Calculated properties

compound	system	theory	remark	result
amorphous CaMgSi<sub>2</sub>O<sub>6</sub> network	reaction Mg-O + H2O → Mg-OH + H-O of one molecule with one Mg-O bond, at one 2.1 Å bond picked for a low transition state, with the attacked Mg bonded to 4 O, and the leaving O to 1 Si, 1 Mg and 2 Ca at angles of 92°, 97° and 110° to the bond	r²SCAN+rVV10	a learned potential made the glass; other bonds change too; the molecule falls apart with next to no barrier; includes a lasting rearrangement of the glass	zero-point energy correction to the reaction energy (relative to the free gas and the empty glass) 0.09 eV
excess Ba atom dissolved in methylated organosilicate (SiCOH), one –CH3 per Si	E<sub>F</sub> = E<sub>CBM</sub> − E<sub>g</sub>/2	r2SCAN	not checked against measurements; the glass is a bond-switching model	charge state with the lowest formation energy 2 e
Al(CH<sub>2</sub>CHCH<sub>2</sub>)(C<sub>2</sub>H<sub>5</sub>)* dissociation into Al(CH<sub>2</sub>CHCH<sub>2</sub>)* and C<sub>2</sub>H<sub>5</sub>* on the Al/Rh-terminated RhAl(110) surface	-	harmonic transition-state theory on rev-vdW-DF2	this method missed its lab check on barriers; the path may not begin at the reactant's pose	log10 of the reverse rate constant in s⁻¹ at 300 °C, per site at unit coverages 8.9
gas-phase reaction Al(N(CH3)2)2(dmap) → Al(N(CH3)2)(dmap) + N(CH3)2	dmap: 1-dimethylamino-2-propoxide	r²SCAN-D4//PBE0-D3(BJ)	not checked against measurements	reaction enthalpy at 298 K 363.8 kJ/mol
Si(111) with every top Si atom bearing a single H	etch step (*Si)SiCl3 + HCl(g) → *SiH + SiCl4(g) (HCl breaking the last Si-Si back bond; once the site has reacted with 2 HCl), A = 1.15 nm² per surface cell	ωB97M-V//r²SCAN+rVV10	r2SCAN+rVV10 missed its lab check on barriers; a higher saddle may lie on the way; other bonds change too	ΔE‡ relative to the adsorbed state 1.89 eV; saddle-point energy relative to the separated reactants 1.71 eV; activation energy of the reverse reaction, measured from the adsorbed products 2.58 eV; highest overall barrier between any state and a later state, with the desorption step counted 1.89 eV
amorphous In-Ga oxide (In:Ga = 1:5)	O atom (bonded to 3 Ga; 3.13 Å from the defect) at an O vacancy (charge 0; the missing O was bonded to 1 In and 2 Ga; nearest metals In at 1.5 Å, Ga at 1.8 Å, Ga at 2.5 Å, Ga at 3.4 Å and Ga at 3.7 Å)	HSE06 on r²SCAN geometries	such values missed their lab check; a learned potential made the glass	¹⁷O quadrupole coupling C_Q (eQV_zz/h) 7.01 MHz
3C-SiC	Al incorporated on the C sublattice, net charge +3, 2 unpaired e⁻, Al relaxes off-site to a V-Al_i-like complex, 1E20 defects/cc, no scattering by free electrons or holes	PBEsol (partly with r²SCAN force constants) + T-matrix and Boltzmann transport	the same calculation in r2SCAN missed its lab check on dopants that give free carriers; the defect's scattering is probably a little low; leaves out scattering by the defect's spin or reorientation; may not be converged in the phonon mesh; from a small supercell, whose images affect the defect strongly	lattice thermal conductivity reduction at room temperature 68 %; defect-induced thermal resistivity at room temperature 4.4 m K/kW
BC on the Si-terminated PtSi(011) surface (axes b < a < c)	-	rev-vdW-DF2	this method missed its lab check; the surface itself rearranges	ΔE<sub>f</sub> (vs. BH<sub>3</sub>(g), CH<sub>4</sub>(g), H<sub>2</sub>(g)) 2.30 eV